Calculated properties

* Ni(iPr-dad) adsorbed on Al/Ni-terminated NiAl(110), iPr-dad: 1,4-diisopropyl-1,4-diazabutadiene: RPBE//rev-vdW-DF2 (remark: the same calculation in rev-vdW-DF2 missed its lab check) formation energy relative to Ni(s), CH4(g), NH3(g) and H2(g) 9.52 eV
* third transition state in the aqueous cleavage of the Si-O bond of Si(OH)3-OZr(OH)3 (a cluster model of a silicate of Zr) by HF with H3O⁺, 3 further explicit waters, etchant at 1 mol/L, its parts already together, associative path; at this point: Si-O breaks: ωB97M-V/SMD//B3LYP-D4 bond order (Wiberg) of the Si–O linkage to the departing fragment 0.22, IAO atomic charge at the Si centre 1.95 e, leaving-oxygen IAO charge -0.81 e
* low quartz (SiO2), substitutional Y impurity at the Si site (YSi), charge 0, spin 1/2, about C1 symmetry, nucleus: O with 2 Si at 1.60 to 1.61 Å, 2.6 Å from the atom with the most spin: HSE06 hybrid DFT net p-electron spin within the atom's projector augmented-wave sphere 0.042 electrons
* aminated monoclinic HfO2(001), with 3.8 bridging NH2 and 3.8 bridging OH per nm², after replacing 2.8 NH2 per nm² by Cl, 1.05 nm^2 surface supercell: r2SCAN+rVV10 (remark: a rebuilt layer, which a real surface needn't reach; the starting surface has a lower form) ⟨q_Bader⟩ before modification, surface Hf sites taking up 1 added Cl 2.66 e, ⟨q_Bader⟩ after modification, surface Hf coordinated by 1 added Cl 2.66 e, initial mean bond distance to back-bonded O neighbours, intact bonds, for surface Hf that takes up 1 added Cl 2.078 Å, mean d(Hf–O) of intact back bonds, post-modification, surface Hf with 1 added Cl 2.104 Å
* ZnInGaO4 (R3m), interstitial Ti: HSE06 hybrid DFT (remark: a lower state may be missing; less sure for a partly filled d or f shell; the host's gap may be too narrow; the guest may have taken a host atom's site; this method missed its lab check) (+4/+3) CTL below the CBM 0.56 eV
* Si impurity at the hcp-Ru Σ13(31-40)[0001] STGB, Γ = 1/0.83 atoms/nm²: RPBE (remark: only its sign in r2SCAN was checked against measurements; the host has moments that may be an artifact) effect of solute on work of separation, per solute atom, Rice-Wang (positive = cohesion-enhancing, negative = embrittling), without solute rearrangement to other surface sites -0.08 eV
* (100) face of silicon, 2×1 reconstructed and covered with one hydrogen per dimer atom, after 5.1 hydrogen atoms per square nanometer are swapped for chlorine, recoil ejection of SiCl from the surface, SiCl recoiling as a unit along the outward normal, bound to the surface by 3 Si–Si bonds, its Si initially 1.93 Å below the uppermost atom, 1.18 nm² supercell at 0 K: r2SCAN meta-GGA mean length of its Si-Si bonds to the surface (before the kick) 2.38 Å, Si-Cl bond length within the group (before the kick) 2.06 Å, initial net Bader charge of the group -0.08 e
* gas-phase dissociative electron attachment e⁻ + Ge(dmamp) → Ge⁻ + dmamp, dmamp: 1-dimethylamino-2-methyl-2-propoxo: r2SCAN-D4//ωB97X-D3(BJ) (remark: not checked against measurements) thermochemical reaction threshold ΔE(0 K) 2.64 eV